Simulation summary

Formula & Space group & Method & Result \\
\hline
In4AgBa5 & P4/mmm & r2SCAN & average net Bader charge per Ba atom 1.12 e; average net Bader charge per Ag atom -1.09 e; average net Bader charge per In atom -1.12 e \\
Zn4Pt4La3 & Immm & r2SCAN & hyperbolic bandwidth 0.00 eV; average interband ε₂ between 800 and 2500 nm 44 \\
Y4BBr6 & Pbam & r²SCAN+rVV10 & orbital-resolved DOS at EF for Y 4d (eV⁻¹ per Y atom) 0.70; orbital-resolved DOS at EF for B 2p (eV⁻¹ per B atom) 0.064; orbital-resolved DOS at EF for Br 4p (eV⁻¹ per Br atom) 0.031 \\
UZn2KCl8 & R-3 & HSE06 & calculated bandgap 3.23 eV \\
Ti5Cr5La8Ca2O30 & P-1 & r²SCAN+U & minimum titanium–oxygen bond distance d_min 1.93 angstrom; minimum chromium–oxygen bond distance d_min 1.96 angstrom; minimum calcium–oxygen bond distance d_min 2.37 angstrom; minimum lanthanum–oxygen bond distance d_min 2.38 angstrom \\
Pd4Ba2Ge3Sb & P-4m2 & r2SCAN & interband ε2 at 0.5 eV 59; interband ε2 at 0.75 eV 39; interband ε2 at 1 eV 35; interband ε2 at 1.25 eV 31; interband ε2 at 1.5 eV 22; interband ε2 at 2 eV 13 \\
ZnRu2U & P4/mmm & r2SCAN & unscreened Drude plasma frequency ħω_p 3.66 eV; smallest principal Drude plasma energy ħω_p 3.13 eV; lowest-energy plasmon 16.43 eV; percentage of solar radiation absorbed by an opaque slab 41 %; T_vis of a 10 nm film 15 %; hyperbolic bandwidth 0.00 eV \\
Fe2Sc2GeSiC & Cm & r2SCAN & elastic modulus c44 113 GPa; elastic modulus c55 77.3 GPa; elastic modulus c66 76.4 GPa; elastic modulus c15 18.3 GPa; elastic modulus c25 1.9 GPa; elastic modulus c35 2.0 GPa \\
Na2Ga2GeS6 & Fdd2 & r2SCAN & conduction-band density-of-states effective mass 1.1 m_0; conduction band effective density of states Nc at 300 K 2.7e+19 cm^-3; ΔE to next CB 0.20 eV; mh* 2.0 m_0; hole DOS effective mass 1.8 m_0; Nv at 300 K 5.9e+19 cm^-3 \\
Ta3ZnCa4N8 & R-3m & r2SCAN & hyperbolic bandwidth 0.00 eV; average interband ε₂ between 800 and 2500 nm 1.0 \\
YPd2Pt3 & P6/mmm & r2SCAN & average net Bader charge per Y atom 1.96 e; average net Bader charge per Pd atom -0.28 e; average net Bader charge per Pt atom -0.47 e \\
InAgCa2 & P4/mmm & r2SCAN & minimum calcium–silver bond distance d_min 3.26 angstrom; minimum calcium–indium bond distance d_min 3.26 angstrom \\